Computed values

Calculations on a chlorine–phosphorus defect pair (Cl_{C}–P_{C}) in 4H-SiC (P6_3mc) (4H polytype, charge 0, Cs symmetry, local vibrational mode: the 2nd highest of 3, in a phonon gap) with DFT-r2SCAN yield an angle of the motion from the c axis (for the defect's P) of 64 degrees. Calculations on the aqueous cleavage of the Si-N bond of Si(NH2)3-NH2 (a cluster model of silicon nitride) by NH3 (3 further explicit waters, etchant at 1 mol/L, associative path) with DLPNO-CCSD(T)/CBS//B3LYP-D4 plus ωB97M-V/SMD solvation (remark: this method missed its lab check) yield a Gibbs energy of the third intermediate relative to the separated reactants (adduct, 25 °C) of 60.3 kJ/mol and a Gibbs energy of the product complex relative to the separated reactants (25 °C) of 9.2 kJ/mol. With DFT-PBEsol, we obtain for BAs (F-43m) (in biaxial tension in (100), equal strains in the plane, free along its normal) a mean in-plane true stress (at 12% biaxial strain) of 23.5 GPa, a mean in-plane true stress (at 14% biaxial strain) of 25.3 GPa, a mean in-plane true stress (at 16% biaxial strain) of 26.7 GPa, a mean in-plane true stress (at 18% biaxial strain) of 27.7 GPa, a mean in-plane true stress (at 20% biaxial strain) of 28.3 GPa and a mean in-plane true stress (at 22% biaxial strain) of 28.5 GPa. With HSE06-D3(BJ)//r2SCAN+rVV10, we obtain for the etch step (*Si)(*SiH)SiF2 + HF(g) + HF(g) → (*Si)SiF3 + *SiH2 + HF(g) (HF breaking the Si-Si chain bond, with a second HF as the proton's relay; once the site has reacted with 1 HF) on H/Si(110) at a coverage of one H on every top-layer Si atom (1.25 nm² cell) (remark: r2SCAN+rVV10 missed its lab check on barriers; a lower path may exist; other bonds change too) an activation barrier (from the adsorbed state) of 1.84 eV, a transition-state energy (relative to the separated reactants) of 1.22 eV and a reverse barrier (from the adsorbed products) of 2.04 eV.